GePTe in #52
functional: r2SCAN+rVV10
4s orbital population per Ge atom (occupied states): 1.4
band center ε_4s − E_VBM of occupied Ge states: -9.25 eV
4p orbital population per Ge atom (occupied states): 2.5
band center ε_4p − E_VBM of occupied Ge states: -4.65 eV
3p orbital population per P atom (occupied states): 3.4
band center ε_3p − E_VBM of occupied P states: -3.29 eV

CaAgHgCl5 in #15
functional: r2SCAN+rVV10
4d orbital population per Ag atom (occupied states): 9.9
band center ε_4d − E_VBM of occupied Ag states: -1.58 eV
5d orbital population per Hg atom (occupied states): 9.9
band center ε_5d − E_VBM of occupied Hg states: -5.81 eV
3p orbital population per Cl atom (occupied states): 5.7
band center ε_3p − E_VBM of occupied Cl states: -2.18 eV

Sc5Ni4Ga in #123
functional: DFT-r2SCAN
3d orbital population per Sc atom (occupied states): 1.9
centroid of the occupied Sc 3d PDOS (E_F = 0): -2.15 eV
3d orbital population per Ni atom (occupied states): 8.9
centroid of the occupied Ni 3d PDOS (E_F = 0): -2.09 eV
4s orbital population per Ga atom (occupied states): 1.2
centroid of the occupied Ga 4s PDOS (E_F = 0): -6.57 eV

Li15(NH)7(NH2) in #7
functional: DFT-r2SCAN
2p orbital population per N atom (occupied states): 4.7
band center ε_2p − E_VBM of occupied N states: -1.92 eV
1s orbital population per H atom (occupied states): 0.4
band center ε_1s − E_VBM of occupied H states: -5.05 eV

BaCaPt2Sn2 in P-3m1
functional: DFT-r2SCAN
5p orbital population per Sn atom (occupied states): 3.2
centroid of the occupied Sn 5p PDOS (E_F = 0): -2.52 eV

Bi2V3(PO4)6 in #1
functional: r2SCAN+U
6s orbital population per Bi atom (occupied states): 1.9
band center ε_6s − E_VBM of occupied Bi states: -9.16 eV
6p orbital population per Bi atom (occupied states): 1.2
band center ε_6p − E_VBM of occupied Bi states: -5.35 eV
3d orbital population per V atom (occupied states): 2.9
band center ε_3d − E_VBM of occupied V states: -3.83 eV

Cu3ZrSe4 in #38
functional: DFT-r2SCAN
3d orbital population per Cu atom (occupied states): 9.7
centroid of the occupied Cu 3d PDOS (E_F = 0): -2.21 eV
4d orbital population per Zr atom (occupied states): 2.7
4p orbital population per Se atom (occupied states): 4.7
centroid of the occupied Se 4p PDOS (E_F = 0): -3.34 eV

Pd4Ag3Te in #139
functional: DFT-r2SCAN
4d orbital population per Pd atom (occupied states): 9.4
centroid of the occupied Pd 4d PDOS (E_F = 0): -2.55 eV
4d orbital population per Ag atom (occupied states): 9.8
centroid of the occupied Ag 4d PDOS (E_F = 0): -4.45 eV
5s orbital population per Te atom (occupied states): 1.8
centroid of the occupied Te 5s PDOS (E_F = 0): -12.46 eV

BeB2C2 in #59
functional: DFT-r2SCAN
2p orbital population per B atom (occupied states): 2.2
2p orbital population per C atom (occupied states): 3.4
band center ε_2p − E_VBM of occupied C states: -4.11 eV

LaRh12B6 in #166
functional: DFT-r2SCAN
5d orbital population per La atom (occupied states): 1.8
centroid of the occupied La 5d PDOS (E_F = 0): -2.74 eV
4f orbital population per La atom (occupied states): 0.2
centroid of the occupied La 4f PDOS (E_F = 0): -1.66 eV
4d orbital population per Rh atom (occupied states): 8.1
centroid of the occupied Rh 4d PDOS (E_F = 0): -3.16 eV

La14YAl in #123
functional: DFT-r2SCAN
3p orbital population per Al atom (occupied states): 2.0
centroid of the occupied Al 3p PDOS (E_F = 0): -1.32 eV

TaCoNiPt in #47
functional: DFT-r2SCAN
5d orbital population per Ta atom (occupied states): 4.0
centroid of the occupied Ta 5d PDOS (E_F = 0): -4.03 eV
3d orbital population per Co atom (occupied states): 7.9
centroid of the occupied Co 3d PDOS (E_F = 0): -2.28 eV
3d orbital population per Ni atom (occupied states): 8.8
centroid of the occupied Ni 3d PDOS (E_F = 0): -2.56 eV

BaHgSn2Br8 in #2
functional: r2SCAN+rVV10
5p orbital population per Ba atom (occupied states): 6.0
band center ε_5p − E_VBM of occupied Ba states: -12.27 eV
5d orbital population per Hg atom (occupied states): 9.9
band center ε_5d − E_VBM of occupied Hg states: -6.37 eV
5s orbital population per Sn atom (occupied states): 1.9
band center ε_5s − E_VBM of occupied Sn states: -4.75 eV

Sr2MnHfO6 in #12
functional: r2SCAN+U
3d orbital population per Mn atom (occupied states): 4.8
band center ε_3d − E_VBM of occupied Mn states: -3.86 eV
5d orbital population per Hf atom (occupied states): 1.8
band center ε_5d − E_VBM of occupied Hf states: -3.14 eV
2p orbital population per O atom (occupied states): 5.1
band center ε_2p − E_VBM of occupied O states: -2.13 eV

SrAg3Au9 in #12
functional: DFT-r2SCAN
4d orbital population per Ag atom (occupied states): 9.8
centroid of the occupied Ag 4d PDOS (E_F = 0): -4.78 eV
5d orbital population per Au atom (occupied states): 9.8
centroid of the occupied Au 5d PDOS (E_F = 0): -4.13 eV

LaPdGa2Al in #119
functional: DFT-r2SCAN
5d orbital population per La atom (occupied states): 2.1
centroid of the occupied La 5d PDOS (E_F = 0): -2.12 eV
4f orbital population per La atom (occupied states): 0.1
centroid of the occupied La 4f PDOS (E_F = 0): -1.65 eV
4d orbital population per Pd atom (occupied states): 9.2
centroid of the occupied Pd 4d PDOS (E_F = 0): -3.09 eV

BaAg2TeSe4 in I222
functional: r2SCAN+rVV10
4d orbital population per Ag atom (occupied states): 9.8
centroid of the occupied Ag 4d PDOS (E_F = 0): -4.48 eV
5p orbital population per Ba atom (occupied states): 6.0
centroid of the occupied Ba 5p PDOS (E_F = 0): -13.77 eV
5s orbital population per Te atom (occupied states): 2.0
centroid of the occupied Te 5s PDOS (E_F = 0): -12.54 eV

CaIrZn in Imma
functional: DFT-r2SCAN
5d orbital population per Ir atom (occupied states): 8.6
centroid of the occupied Ir 5d PDOS (E_F = 0): -2.24 eV
3d orbital population per Zn atom (occupied states): 10
centroid of the occupied Zn 3d PDOS (E_F = 0): -7.36 eV

Ca3Au2Si3 in Cmcm
functional: DFT-r2SCAN
5d orbital population per Au atom (occupied states): 9.7
centroid of the occupied Au 5d PDOS (E_F = 0): -5.25 eV
3p orbital population per Si atom (occupied states): 3.6
centroid of the occupied Si 3p PDOS (E_F = 0): -2.47 eV

NbCoRhCu in F-43m
functional: DFT-r2SCAN
3d orbital population per Cu atom (occupied states): 9.7
centroid of the occupied Cu 3d PDOS (E_F = 0): -2.68 eV

C32H32ClN4O4Ru2 in I-4
functional: r2SCAN+rVV10
2p orbital population per C atom (occupied states): 2.8
band center ε_2p − E_VBM of occupied C states: -5.47 eV
2p orbital population per O atom (occupied states): 4.7
band center ε_2p − E_VBM of occupied O states: -4.96 eV
3p orbital population per Cl atom (occupied states): 5.6
band center ε_3p − E_VBM of occupied Cl states: -2.81 eV

VFe14Co in #65
functional: DFT-r2SCAN
3d orbital population per V atom (occupied states): 3.9
centroid of the occupied V 3d PDOS (E_F = 0): -2.58 eV
3d orbital population per Fe atom (occupied states): 6.8
centroid of the occupied Fe 3d PDOS (E_F = 0): -2.39 eV
3d orbital population per Co atom (occupied states): 7.8
centroid of the occupied Co 3d PDOS (E_F = 0): -2.59 eV

Ho2Zn17 in #166
functional: DFT-r2SCAN
5d orbital population per Ho atom (occupied states): 3.2
centroid of the occupied Ho 5d PDOS (E_F = 0): -2.20 eV
3d orbital population per Zn atom (occupied states): 10
centroid of the occupied Zn 3d PDOS (E_F = 0): -7.81 eV

C19H15F3N2 in #2
functional: r2SCAN+rVV10
2p orbital population per F atom (occupied states): 5.1
band center ε_2p − E_VBM of occupied F states: -6.74 eV

Fe4Co3 in #139
functional: DFT-r2SCAN
3d orbital population per Fe atom (occupied states): 6.7
centroid of the occupied Fe 3d PDOS (E_F = 0): -3.31 eV
3d orbital population per Co atom (occupied states): 7.8
centroid of the occupied Co 3d PDOS (E_F = 0): -2.96 eV

BaCaBiSbO6 in #16
functional: DFT-r2SCAN
5p orbital population per Ba atom (occupied states): 5.9
band center ε_5p − E_VBM of occupied Ba states: -11.45 eV
6s orbital population per Bi atom (occupied states): 1.7
band center ε_6s − E_VBM of occupied Bi states: -8.17 eV
6p orbital population per Bi atom (occupied states): 1.3
band center ε_6p − E_VBM of occupied Bi states: -4.40 eV

V2PdPt9 in #123
functional: DFT-r2SCAN
3d orbital population per V atom (occupied states): 3.7
centroid of the occupied V 3d PDOS (E_F = 0): -2.34 eV
4d orbital population per Pd atom (occupied states): 9.2
centroid of the occupied Pd 4d PDOS (E_F = 0): -2.66 eV
5d orbital population per Pt atom (occupied states): 8.9
centroid of the occupied Pt 5d PDOS (E_F = 0): -3.74 eV

RbCo(SO4)2 in #2
functional: r2SCAN+U
4p orbital population per Rb atom (occupied states): 6.0
band center ε_4p − E_VBM of occupied Rb states: -7.88 eV
3d orbital population per Co atom (occupied states): 6.7
band center ε_3d − E_VBM of occupied Co states: -4.81 eV
3p orbital population per S atom (occupied states): 1.2
band center ε_3p − E_VBM of occupied S states: -6.03 eV

La3Ce2PuN6 in #12
functional: DFT-r2SCAN
5d orbital population per La atom (occupied states): 1.5
centroid of the occupied La 5d PDOS (E_F = 0): -2.44 eV
4f orbital population per La atom (occupied states): 0.2
centroid of the occupied La 4f PDOS (E_F = 0): -2.34 eV
5d orbital population per Ce atom (occupied states): 1.6
centroid of the occupied Ce 5d PDOS (E_F = 0): -2.75 eV

YAgAu3 in #11
functional: DFT-r2SCAN
4d orbital population per Y atom (occupied states): 2.3
centroid of the occupied Y 4d PDOS (E_F = 0): -3.05 eV
4d orbital population per Ag atom (occupied states): 9.8
centroid of the occupied Ag 4d PDOS (E_F = 0): -4.81 eV
5d orbital population per Au atom (occupied states): 9.7
centroid of the occupied Au 5d PDOS (E_F = 0): -4.61 eV

Y8PtGe3Te4 in #166
functional: r2SCAN+rVV10
4p orbital population per Ge atom (occupied states): 3.3
centroid of the occupied Ge 4p PDOS (E_F = 0): -1.67 eV
5s orbital population per Te atom (occupied states): 1.7
centroid of the occupied Te 5s PDOS (E_F = 0): -12.08 eV
5p orbital population per Te atom (occupied states): 4.6
centroid of the occupied Te 5p PDOS (E_F = 0): -3.71 eV

TlPu2Br6 in #162
functional: r2SCAN+U
4p orbital population per Br atom (occupied states): 5.3
band center ε_4p − E_VBM of occupied Br states: -4.34 eV